Computed values

tetragonal In<sub>2</sub>Se<sub>2</sub>S [I4<sub>1</sub>md, #109], point defect S<sub>In</sub> by r²SCAN+rVV10 with HSE06 band edges (remark: From another starting structure this defect rearranged the whole cell, so a lower form exists, its energies are upper limits, and its levels may be wrong) -> E(+/0) - E<sub>VBM</sub> 0.55 eV, E<sub>CBM</sub> - E(+/0) 1.80 eV, E(0/-) - E<sub>VBM</sub> 0.99 eV, E<sub>CBM</sub> - E(0/-) 1.36 eV
cubic Ga<sub>4</sub>As<sub>3</sub>P [P-43m, #215], point defect Si<sub>Ga</sub> by r²SCAN with HSE06 band edges -> E(+/0) - E<sub>VBM</sub> 1.66 eV, E<sub>CBM</sub> - E(+/0) 0.01 eV
Cu2 Mg1 Se3 Si1 Te1 [Cm], dysprosium on the copper site by r²SCAN with HSE06 band edges (remark: further charges may be stable; 4f levels left out) -> E(2+/0) - E<sub>VBM</sub> 1.14 eV, E<sub>CBM</sub> - E(2+/0) 0.63 eV
rhombohedral Hf<sub>2</sub>Mn<sub>3</sub>Fe [R-3m, #166], point defect V<sub>Mn</sub><sup>0</sup>, Mn-rich by r2SCAN -> defect formation energy (no ionic relaxation) 2.59 eV, Δμ<sub>tot</sub> 0.9 Bohr magnetons
rhombohedral TiNbC<sub>2</sub> [R-3m, #166] by r2SCAN -> calculated band-gap energy 0.00 eV
zircon-type ZrSiO<sub>4</sub>, interstitial Al diffusion, triply positive by RPA+ on HSE06's orbitals (remark: this method missed its lab check) -> barrier height for migration in the [0 0 1] direction 0.52 eV
rhombohedral Zn<sub>2</sub>SeS [R3m, #160], (11-20) facet, Zn<sub>2</sub>SeS-terminated, with Zn<sub>2</sub>SeS beneath by r2SCAN -> surface energy σ 0.45 J/m2
Sc0.875Bi0.125VO4 [I41/amd], random alloy by HSE06 -> calculated band-gap energy 3.74 eV
cubic TaFeRu<sub>2</sub> [Fm-3m, #225], (111) facet, terminated by a half-occupied layer of Fe, with Ru beneath by r2SCAN -> sphere-integrated magnetic moment of the topmost iron atoms 3.34 Bohr magnetons, sphere-integrated magnetic moment of the topmost ruthenium atoms 0.67 Bohr magnetons
monoclinic NbNi<sub>4</sub>P<sub>16</sub> [C2/c, #15], point defect V<sub>Nb</sub><sup>0</sup>, Nb-rich by r2SCAN -> defect formation energy (no ionic relaxation) 4.43 eV, Δμ<sub>tot</sub> 0.0 Bohr magnetons
rhombohedral PuHBrCl [R3m, #160] by r²SCAN+rVV10 -> formation energy -1.72 eV atom⁻¹
beta-Ga<sub>2</sub>O<sub>3</sub> [C2/m, #12], Zr<sub>Ga</sub>-O<sub>i</sub> complex by HSE06 -> E<sub>b</sub> for (Zr<sub>Ga</sub>–O<sub>i</sub>)<sup>2+</sup> formed from Zr<sub>Ga</sub><sup>+</sup> + O<sub>i</sub><sup>+</sup> (positive if bound) -0.13 eV, E<sub>b</sub> for (Zr<sub>Ga</sub>–O<sub>i</sub>)<sup>+</sup> formed from Zr<sub>Ga</sub><sup>+</sup> + O<sub>i</sub><sup>0</sup> (positive if bound) 0.46 eV, E<sub>b</sub> for (Zr<sub>Ga</sub>–O<sub>i</sub>)<sup>-</sup> formed from Zr<sub>Ga</sub><sup>+</sup> + O<sub>i</sub><sup>2-</sup> (positive if bound) 2.19 eV